A Se substitutional on O (Se$_{O}$) (4-fold site) in perovskite YGaO$_{3}$ (1 in 24) was studied in vdW-DF-cx (remark: doubtful: it includes the strain energy of another functional's geometry), where its substitution energy E$_{sub}$ equals 6.0 eV.
W substituting for Nb (site 2 of 2) in Ti5Nb3CN7 (space group Cm) (1 in 6) was studied in r2SCAN, where its substitution energy E$_{sub}$ equals 2.0 eV.
A Mn substitutional on Rh (Mn$_{Rh}$) in L12 VRh$_{3}$ (1 in 24) was studied in r²SCAN+rVV10, where its substitution energy E$_{sub}$ equals 0.1 eV.
An In substitutional on Sn (In$_{Sn}$) in intermetallic Mg$_{4}$Au$_{2}$Sn (space group #166) (1 in 4) was studied in PBEsol, where its substitution energy E$_{sub}$ equals 0.1 eV.
Within r²SCAN+SOC, Bi substituting for Si (next to 2 Co and 2 Ni) in Co3NiSi8 (space group P4/mmm) (1 in 32) (remark: doubtful: it includes the strain energy of another functional's geometry) is found to have a substitution energy E$_{sub}$ of 3.6 eV.
Within HSE06, a Sc substitutional on Hf (Sc$_{Hf}$) in intermetallic Hf$_{2}$MnPd$_{9}$ (space group #123) (1 in 4) (remark: doubtful: it includes the strain energy of another functional's geometry) is found to have a substitution energy E$_{sub}$ of 0.2 eV.
Within optB86b-vdW, a Zr substitutional on Ti (Zr$_{Ti}$) (site 1 of 2) in hexagonal BaTiO$_{3}$ (space group #194) (1 in 6) (remark: doubtful: it includes the strain energy of another functional's geometry) is found to have a substitution energy E$_{sub}$ of -0.8 eV.
A Rh substitutional on Al (Rh$_{Al}$) in calcium aluminum oxide (Ca$_{4}$Al$_{6}$O$_{13}$) (space group #217) (1 in 12) was studied in r2SCAN, where its substitution energy E$_{sub}$ equals 8.5 eV.
Within r²SCAN+rVV10, Hf substituting for In (6-fold site) in Pt2In3 (space group P-3m1) (1 in 18) is found to have a substitution energy E$_{sub}$ of -0.7 eV.
Within PET-OMat-S (machine-learned potential), Ni substituting for Ir in Mg3TaIr4 (space group P4/mmm) (1 in 16) is found to have a substitution energy E$_{sub}$ of 0.7 eV.
A Hf substitutional on Zr (Hf$_{Zr}$) in intermetallic Zr$_{6}$PtPd (space group #200) (1 in 24) was studied in r2SCAN, where its substitution energy E$_{sub}$ equals 0.1 eV.
A S substitutional on Te (S$_{Te}$) (next to 1 Bi and 5 Sn) in tin bismuth telluride (Sn$_{4}$BiTe$_{5}$) (space group #87) (1 in 15) was studied in LDA, where its substitution energy E$_{sub}$ equals -0.2 eV.
Within rev-vdW-DF2, Pd substituting for Sn in stannite Cu2CdSnS4 (space group I-42m) (1 in 4) (remark: doubtful: it includes the strain energy of another functional's geometry) is found to have a substitution energy E$_{sub}$ of 1.7 eV.
A Tl substitutional on Hg (Tl$_{Hg}$) in tiemannite (HgSe) (1 in 16) was studied in PBEsol, where its substitution energy E$_{sub}$ equals 0.3 eV.
An In substitutional on Tl (In$_{Tl}$) in thallium zirconium bromide (Tl$_{2}$ZrBr$_{6}$) (space group #148) (1 in 8) was studied in LDA (remark: doubtful: it includes the strain energy of another functional's geometry), where its substitution energy E$_{sub}$ equals 0.3 eV.
A Ga substitutional on In (Ga$_{In}$) (site 1 of 6) in intermetallic AgIn$_{6}$Au$_{5}$Sn$_{3}$ (space group #1) (1 in 12) was studied in PBEsol, where its substitution energy E$_{sub}$ equals 0.1 eV.
Within vdW-DF-cx, an Al substitutional on Ge (Al$_{Ge}$) in magnesium copper germanide (Mg$_{2}$Cu$_{3}$Ge) (space group #166) (1 in 4) (remark: doubtful: it includes the strain energy of another functional's geometry) is found to have a substitution energy E$_{sub}$ of -0.4 eV.
Within optB88-vdW, a Ni substitutional on Ir (Ni$_{Ir}$) (4-fold site) in intermetallic BaIr$_{2}$Sn$_{2}$ (space group #67) (1 in 12) (remark: doubtful: it includes the strain energy of another functional's geometry) is found to have a substitution energy E$_{sub}$ of 0.2 eV.
Within PBEsol, a Si substitutional on Al (Si$_{Al}$) in yttrium scandium aluminum oxide (YSc$_{2}$AlO$_{6}$) (space group #146) (1 in 4) is found to have a substitution energy E$_{sub}$ of 3.0 eV.
A Ge substitutional on C (Ge$_{C}$) in molybdenum aluminum carbide (Mo$_{3}$Al$_{2}$C) (space group #213) (1 in 4) was studied in r2SCAN, where its substitution energy E$_{sub}$ equals 2.0 eV.
A W substitutional on Ta (W$_{Ta}$) in titanium tantalum boride (TiTa$_{2}$B$_{4}$) (space group #71) (1 in 10) was studied in MACE-MPA-0 (machine-learned potential), where its substitution energy E$_{sub}$ equals 0.5 eV.
Sn substituting for Pt in L12 Pt3In (space group Pm-3m) (1 in 24) was studied in SOGGA (remark: doubtful), where its substitution energy E$_{sub}$ equals -0.7 eV.
Within r2SCAN, a Pb substitutional on Sn (Pb$_{Sn}$) in tin titanium oxide (SnTiO$_{3}$) (space group #2) (1 in 6) is found to have a substitution energy E$_{sub}$ of -0.2 eV.
A Ti substitutional on In (Ti$_{In}$) in HgInAsSe (space group #160) (1 in 7) was studied in vdW-DF2 (remark: doubtful), where its substitution energy E$_{sub}$ equals -0.6 eV.
Within r2SCAN, a Zr substitutional on La (Zr$_{La}$) (site 2 of 3) in La$_{5}$NS$_{4}$ (space group #12) (1 in 15) is found to have a substitution energy E$_{sub}$ of 1.1 eV.
Sr substituting for Ba in BaMgAg2In2 (space group C2/m) (1 in 4) was studied in SOGGA (remark: doubtful: it includes the strain energy of another functional's geometry), where its substitution energy E$_{sub}$ equals 0.1 eV.
Within PBEsol, a Ti substitutional on Zr (Ti$_{Zr}$) in scandium zirconium sulfide (Sc$_{2}$ZrS$_{3}$) (space group #194) (1 in 6) is found to have a substitution energy E$_{sub}$ of 0.7 eV.
An Au substitutional on Cu (Au$_{Cu}$) in titanium copper gallium nitride (Ti$_{4}$CuGaN$_{2}$) (space group #187) (1 in 4) was studied in SevenNet-0 (machine-learned potential), where its substitution energy E$_{sub}$ equals -0.6 eV.
Within PBEsol, a Ge substitutional on Ga (Ge$_{Ga}$) (4-fold site) in intermetallic Ca$_{2}$Ag$_{4}$ZnGa$_{3}$ (space group #21) (1 in 9) is found to have a substitution energy E$_{sub}$ of 0.2 eV.
Within SevenNet-0 (machine-learned potential), Ti substituting for Zr in ScZrGa4 (space group F-43m) (1 in 4) is found to have a substitution energy E$_{sub}$ of 0.6 eV.
Cu substituting for Co in CoAl5 (space group I4/mcm) (1 in 4) was studied in MS1 (remark: doubtful: it includes the strain energy of another functional's geometry), where its substitution energy E$_{sub}$ equals 1.0 eV.
Within PBEsol, a S substitutional on N (S$_{N}$) (site 5 of 6) in barium tungsten nitride (BaWN$_{3}$) (space group #1) (1 in 18) is found to have a substitution energy E$_{sub}$ of 0.4 eV.